(001) SnF4, ligand transfer F* + Ga(CH3)3 → CH3* + GaF(CH3)2, which hands CH3 to a top Sn atom (originally bonded to 6 F), surface area of 1.65 nm² per cell | HSE06-D3(BJ)//r2SCAN+rVV10 (remark: not checked against measurements) | ΔE (separated reactants → separated products) -1.31 eV | reaction energy before product desorption, relative to the separated reactants -2.19 eV | desorption energy of the product molecule 0.88 eV
GaAl3P4 (P-43m), interstitial Ag, an ordered alloy | r2SCAN with HSE06 band edges (remark: a lower state may be missing; less sure for a partly filled d or f shell) | trap level E_t − E_v (+1/-1) 1.99 eV | trap depth E_c − E_t (+1/-1) 0.31 eV
initially clean SrO-ended tetragonal SrTiO3(001) slab in which 5.0 O nm⁻² have each been replaced by 2 Br, reaction O(surface) + Br2(g) → 2 Br(surface) + 1/2 O2(g), surface area of 1.21 nm² per cell | HSE06//r2SCAN+rVV10 (remark: not checked against measurements; a rebuilt layer, which a real surface needn't reach) | avg. reaction energy, zero to current coverage -0.86 eV
a-Si3N4 with 4.3 NH2/nm² and 4.3 NH/nm², etch step (*N)3SiF + HCl(g) → (*N)2SiClF + *NH (HCl breaking the Si-N back bond), Si center, neighbors before reaction F (1.61 Å), N (1.74 Å), N (1.74 Å) and N (1.75 Å), scission of the 1.74 Å bond, 1.16 nm² cell | HSE06-D3(BJ)//r2SCAN+rVV10 (remark: r2SCAN+rVV10 missed its lab check on barriers; a higher saddle may lie on the way; its edge-sharing tetrahedra may be unusually reactive; one patch of a glass that a learned potential made; one site of one small amorphous model; the saddle covers only a later part of the step; the surface is metastable, as it has a lower form) | TS energy relative to isolated reactants 1.25 eV
reaction Pt(CH3)2(CO)2* → Pt(CH3)2(CO)* + CO* on Si-terminated PtSi(011) (axes b < a < c) precovered with 17.7 Pt per nm², in-plane cell area 1.58 nm² | optB88-vdW//rev-vdW-DF2 (remark: the same calculation in rev-vdW-DF2 missed its lab check on clean surfaces' barriers; the clean surface's value is doubtful) | TS energy shift, covered minus clean surface, gas-referenced -1.55 eV
In-Zn-O in the amorphous phase (In:Zn at. ratio 2:1), In atom (bonded to 5 O; to 4 O without the defect; 3.74 Å from the defect) at an O vacancy with one H 3.3 Å away (charge -1; as H on metal; the missing O was bonded to 3 In and 1 Zn; the metals nearest to the vacant site are In at 1.8 Å, In at 1.9 Å, In at 2.0 Å, In at 3.4 Å and In at 3.5 Å) | LAK on r2SCAN geometries (remark: such values missed their lab check, which had only other elements; a learned potential made the glass; metals trap two of the electrons, and in HSE06 such forms are almost never as stable as charge +1) | ¹¹⁵In C_Q 249 MHz
gallium nitride (GaN), Mn-on-Ga substitution (Mn_Ga), charge +1, spin 3/2, about Cs symmetry, nucleus: Ga with 4 N at 1.93 to 2.01 Å, 3.21 Å from the atom with the most spin | r2SCAN on HSE06 geometries (remark: the isotropic part lacks core polarization; in a test radical the isotropic part was over 25% off the all-electron value) | Fermi contact term for ⁶⁹Ga 19.5 MHz | ⁶⁹Ga anisotropic hyperfine parameter b (A∥ = a + 2b) 1.26 MHz
the reaction Si2H6* → SiH3SiH2* + H* on Si-terminated tetragonal WSi2(112) precovered with 12.9 O per nm², 1.24 nm² cell | RPBE//rev-vdW-DF2 (remark: not checked against measurements; the surface itself rearranges; may include a further rebuilding of the surface) | reaction energy relative to isolated adsorbed species, without coadsorbate interactions -0.12 eV
HfSiO4 (I41/amd, no. 141), vanadium-on-Hf substitution, charge -1, spin 1, about Cs symmetry, nucleus: O with 1 Si at 1.62 Å, 1 V at 2.01 Å and 1 Hf at 2.20 Å, 2.01 Å from the atom with the most spin | DD-PBE0 on HSE06 geometries | isotropic ¹⁷O hyperfine constant A_iso 5.51 MHz | A_dip(¹⁷O) (A∥ = A_iso + 2A_dip) -0.83 MHz | C_Q(¹⁷O) 3.13 MHz | N↑ − N↓ in the atom's Voronoi cell 0.026 electrons
sapphire (Al2O3), Os-on-Al substitution (Os_Al), charge +1, spin 1, about C1 symmetry, nucleus: Al with 6 O at 1.85 to 1.97 Å, 3.3 Å from the atom with the most spin | HSE06 hybrid DFT (remark: not fully relaxed; the isotropic part lacks core polarization) | ²⁷Al Fermi contact coupling A_iso 7.85 MHz | ²⁷Al anisotropic hyperfine constant b (A∥ = a + 2b) 1.10 MHz
H3O⁺-assisted hydrolysis of In(OH)2(H2O)–NHIn(OH)2(H2O) (a cluster mimicking InN) at the In–N bond in water, 3 additional explicit water molecules, 1 M etchant, hydrolysis | PBE0-D3(BJ)/SMD//B3LYP-D4 (remark: this method missed its lab check; includes the metal's uptake of water; the metal may hold too few waters; forms with a further bridge, which can be much lower, were left out) | free energy of the activated complex relative to the isolated reactants, In-N rupture and H transfer, 25 °C 11.2 kJ mol⁻¹ | relative free energy of the product complex (PC) at 25 °C, with the sum of the isolated reactants set to zero -82.4 kJ mol⁻¹
hydroxylated monoclinic-phase HfO2(001) at 7.6 bridging OH per nm², reaction O-AlMe(OiPr)* + H2O → O-Al(OH)(OiPr)* + CH4 (co-reactant's ligand exchange; following O-H* + AlMe2(OiPr) → O-AlMe(OiPr)* + CH4; the grafted Al is bonded to two O and one OH of the surface), in-plane supercell area of 1.06 nm² | transition-state theory on rev-vdW-DF2//r2SCAN+rVV10 (remark: r2SCAN+rVV10 missed its lab check on barriers; the barrier may be largely the molecule's release from another site) | log10(k/s⁻¹) from the adsorbed state at 400 °C 6.0
alpha-quartz SiO2 (P3221), Ge on Si's site next to interstitial O, in its lowest form at each charge | DD-r2SCAN (remark: the supercell may bias an open shell's anisotropy; not checked against measurements) | minimum principal component of the elastic dipole tensor, charge state -1, Fermi level at the valence band maximum (positive for expansion) 0.4 eV | intermediate principal value of the elastic dipole tensor (positive = expansive) for charge state -1, Fermi level at the VBM 2.3 eV | P_1 in the -1 charge state for E_F = E_v (elastic dipole principal values ordered P_1 ≥ P_2 ≥ P_3, positive for dilatation of the crystal) 7.6 eV
clean (111) face of In2O3 in the bixbyite structure, etch step SF4(g) → F (on 2 In) + SF3 (on 1 O) (SF4 breaking its S-F bond), simulation cell of 1.78 nm² | HSE06-D3(BJ)//r2SCAN+rVV10 (remark: not checked against measurements) | adsorption energy ΔE_ads of the unreacted species (more negative = more strongly bound) -0.54 eV | energy change on forming the product from the separated reactants -1.87 eV
amorphous phase of In-Ga-Zn-O with 1:1:4 cation stoichiometry, O atom (bonded to 1 Ga and 3 Zn; 3.18 Å from the defect) at an O vacancy with one H 4.2 Å away (charge -1; as H on metal; the missing O was bonded to 1 In and 3 Zn; the metals nearest to the vacant site are Ga at 1.5 Å, In at 1.8 Å, Zn at 2.5 Å, Zn at 2.6 Å and Zn at 3.3 Å) | r2SCAN meta-GGA (remark: not checked against measurements; a learned potential made the glass; metals trap two of the electrons, and in HSE06 such forms are almost never as stable as charge +1; without the cell's charged background, about 0.2 eV higher per unit of positive charge; with the core hole its sign may differ) | O 1s binding energy shift in the initial-state approximation, relative to the O mean in the pristine film -0.29 eV | ΔE_B(O 1s, initial state) with respect to the same site in the defect-free cell 0.01 eV
3C-SiC, interstitial Co (Co_i), charge state -1, free-carrier scattering neglected, defect concentration 1 × 10²⁰ cm⁻³, T = 300 K, RTA | r2SCAN + T-matrix and Boltzmann transport (remark: this method missed its lab check on dopants that give free carriers; the defect's scattering is probably a little low; may not be converged in the phonon mesh) | frequency below which phonons carry 50% of the heat 2.3 THz | phonon mean free path (MFP) at which cumulative κ reaches 50% of the total 1700 nm
gas-phase formation of In(CH3)Cl2 and CH4 from In(CH3)2Cl and HCl by protonolysis | PW6B95-D3(BJ)//ωB97X-D3(BJ) (remark: the same calculation in ωB97M-V missed its lab check on activation energies) | enthalpy of the singlet transition state relative to the separated reactants at 298 K 34.7 kJ mol⁻¹
Ga-Zn-O in the amorphous phase (Ga:Zn at. ratio 2:1), O atom (bonded to 3 Ga; 3.48 Å from the defect) at an O vacancy holding one H (charge +1; as H on metal; the missing O was bonded to 2 Ga and 1 Zn; nearest metals Ga at 1.6 Å, Zn at 2.4 Å, Ga at 2.4 Å, Ga at 3.1 Å and Ga at 3.1 Å) | HSE06 on r2SCAN geometries (remark: such values missed their lab check; a learned potential made the glass) | electric quadrupole coupling constant C_Q of the O-17 nucleus 5.83 MHz
Tl-doped Si3Ge (P-4m2, 1.04% of Si sites substituted, 3.8×10²⁰ cm⁻³), ordered alloy host, neutral dopants in a periodic supercell, site with 2 Si and 2 Ge neighbors, lattice fixed at undoped r2SCAN values, C_2v site, without spin-orbit coupling | r2SCAN meta-GGA (remark: not checked against measurements; another form is close in energy, and other methods may prefer it; the mass is rough, as the band is strongly mixed) | band velocity renormalization v/v_undoped at the Fermi surface (corrected for Brillouin-zone folding) 0.89
In-Ga-O in the amorphous phase (In:Ga at. ratio 1:1), O atom (bonded to 1 In and 2 Ga; 3.03 Å from the defect) at an O vacancy (charge +2; the missing O was bonded to 1 In and 2 Ga; nearest metals In at 2.2 Å, Ga at 2.4 Å, Ga at 2.8 Å, In at 2.9 Å and In at 3.4 Å) | LAK on r2SCAN geometries (remark: such values missed their lab check; a learned potential made the glass; includes a lasting rearrangement of the glass) | electric quadrupole coupling constant C_Q of the O-17 nucleus 4.07 MHz
pristine Mo(110), ordered monolayer of the carboxylic acid C8H8O2 (R-COOH → RCOO* + ½ H2, R = benzyl), surface density 4.77 molecules per nm², 2 in each cell | r2SCAN+rVV10 on rev-vdW-DF2 geometries (remark: this kind of calculation missed its lab check; such changes were mostly too negative; a carboxylate has bent over, and binds through its carbon too) | ΔWF upon coating -0.73 eV
c-[C(CHC)CH(O)CHCHCH]* + O* → c-[C(CHC)CH(O)CHCCH]* + OH* on Rh(100) | rev-vdW-DF2 (remark: not checked against measurements) | reaction energy relative to isolated adsorbed species, without coadsorbate interactions 0.48 eV
amorphous InGaZnO4 capped with amorphous Al2O3, O atom (bonded to 1 S at 1.54 Å, 1 Al at 1.87 Å and 1 In at 2.43 Å; bonded to the added S; at the interface) at an O vacancy with added S (charge +6; 0.9 Å into the amorphous InGaZnO4 from the interface) in a stack | PBEsol ΔSCF on HSE06 geometries (remark: atoms' shifts narrowly missed their lab check; one small model of the interface; includes a wider rearrangement of the stack; an unsure alignment; atoms move off their sites) | O 1s binding energy shift with respect to the same atom without the defect 3.84 eV | contribution of initial-state effects to the oxygen 1s XPS shift compared with the same atom without the defect 3.09 eV | O 1s ΔBE, final-state part (with defect minus without, same atom) 0.75 eV
surface reaction HfI4(a) → HfI3(a) + I(a) on the Si termination of HfSi(210) (unit cell axes b < c < a) | optB88-vdW//rev-vdW-DF2 (remark: the same calculation in rev-vdW-DF2 missed its lab check) | intrinsic activation energy of the surface step, from the adsorbed reactant 0.19 eV | TS energy vs. gas-phase reactant -3.20 eV